formula & space group & system & measured & method & remark & result \\
\hline
Ta2Mo3 & I4/mmm & Re substituting for Mo (14-fold site), 1 in 15 & - & r2SCAN & - & substitutional energy -0.48 eV \\
Mn3Rh (111) surface & Pm-3m & 6.2 Å slab & - & PBEsol & doubtful & theoretical bandgap 0.00 eV \\
zircon-type ScVO4 (110) surface & - & 4.8 Å slab & - & HSE06 & - & mean nearest-neighbor separation 1.756 Å; film thickness t from the outermost nuclear positions 4.364 Å; smallest interatomic separation 1.674 Å \\
BaCrS2 & P4/nmm & La substituting for Ba, 1 in 8 & - & mBEEF & doubtful & net spin magnetic moment per cell 0.110 μB; largest local magnetic moment (spin contribution) 3.740 μB \\
Zr2AuZn & P4/mmm & neutral antisite Au on the Zn sublattice, 32-atom supercell, referenced to the pure elements & - & r2SCAN+SOC & doubtful: it includes the strain energy of another functional's geometry & ΔEf -0.47 eV \\
IrPtCo6Ni2 & Pm & - & - & r2SCAN+rVV10 & - & average DOS within approximately ±0.4 eV of the Fermi level 0.943 states/eV per atom; spin polarisation in the vicinity of the Fermi level -64.78 %; largest local magnetic moment (spin contribution) 2.040 μB \\
FePd2O6 & - & neutral antisite Pd on the Fe sublattice in a sheet, simulation box of 36 atoms & - & LDA & - & average DOS within approximately ±0.4 eV of the Fermi level 0.312 states/eV per atom; spin polarisation in the vicinity of the Fermi level -92.12 %; net spin magnetic moment per cell 5.998 μB; largest local magnetic moment (spin contribution) 1.725 μB \\
Ba2SbSnP & P21/m & (010) surface, 6.9 Å film & - & HSE06 & - & IP 3.70 eV \\
Cs2GeI4 & I4/mmm & (100) surface, 8.7 Å film & - & LDA & - & electron affinity χ 3.85 eV \\
Co9Ag7 & P3m1 & - & - & LDA & - & average DOS within approximately ±0.4 eV of the Fermi level 0.936 states/eV per atom; spin polarisation in the vicinity of the Fermi level -52.90 %; largest local magnetic moment (spin contribution) 1.654 μB \\
Sr5Mg4Zn (101) surface & P4/mmm & 4.0 Å slab & - & HSE06 & doubtful: it includes the strain energy of another functional's geometry & surface energy γ 0.57 J/m^2 \\
Mg3SnSTe2Se & Cm & - & - & HSE06 & - & average distance from Se to its 6 nearest neighbors 2.946 Å; average distance from Te to its 6 nearest neighbors 2.992 Å \\
Mg2Cd2S3Se & Cm & neutral vacant Mg site (next to 3 S and 1 Se), simulation box of 32 atoms & - & LDA & doubtful: the moment doesn't fit the electron count, so bands are partly filled on this k-mesh & net spin magnetic moment per cell 1.776 μB; largest local magnetic moment (spin contribution) 0.408 μB \\
Zr2Ir2NiCuAl2 & P-4m2 & - & - & LDA & - & average DOS within approximately ±0.4 eV of the Fermi level 0.635 states/eV per atom \\
BaRhBiO6 & P312 & (11-20) surface, 8.1 Å film & - & r2SCAN & - & IP 6.15 eV \\
Ti2AlN & R3m & V substituting for Ti (site 2 of 2), 1 in 14 & - & vdW-DF-cx & - & average DOS within approximately ±0.4 eV of the Fermi level 0.444 states/eV per atom \\
Fe4CoB2Si & Fmmm & - & - & optPBE-vdW & - & average DOS within approximately ±0.4 eV of the Fermi level 1.026 states/eV per atom; spin polarisation in the vicinity of the Fermi level -45.13 %; largest local magnetic moment (spin contribution) 1.614 μB \\
CsCaI3 & Cmcm & Br atom occupying an I lattice site (5-fold site), site fraction 1/18 & - & HSE06 & - & substitutional energy -0.49 eV \\
Ti3GaAl2 & - & (100) film, about 8 Å thick ({112} on the underlying tetragonal axes), with Sn for the outermost Al & - & WC+SOC & - & vacuum work function 4.12 eV \\
stannite-type Cu2ZnSiTe4 & - & - & band gap = 1.47 eV (tetragonal) & r2SCAN+rVV10 & - & theoretical widest gap in the density of states around EF 0.500 eV; theoretical electronic gap between occupied and empty levels 0.500 eV \\
LaPdGa & P-6m2 & Pt substituting for Pd, 16.7% Pt & - & LDA & - & average DOS within approximately ±0.4 eV of the Fermi level 0.758 states/eV per atom \\
MgZn3STe3 & Pm & - & - & PBEsol & - & B0 50 GPa \\
La3Ir (100) surface & Pnma & 3.7 Å slab & - & HSEsol+SOC & - & vacuum work function 2.56 eV \\
TaMoS3Te & Imm2 & neutral antisite Ta on the Mo sublattice, 24-atom supercell, referenced to the pure elements & - & r2SCAN+rVV10 & - & ΔEf -1.10 eV \\